α-cristobalite SiO2(101) surface with 4.9 single silanol groups per nm², band of the symmetric Si-C stretch of CH3 bonded to Si (mixed with the symmetric Si-O stretch of O bonded to two Si; one mode per cell) at the reacting site before the step O-SiMe3* + ZnEt2 → O-ZnEt* + SiMe3Et (earlier: SiMe3(NMe2) binds at O-H and loses NMe2 as HNMe2), lateral cell size 1.6 nm² | DFT-PBEsol (remark: not checked against measurements; less sure, as it couples to atoms that were held; rough, from few k-points) | absolute IR intensity A per cell (E ∥ surface, both directions summed) 1.1 km/mol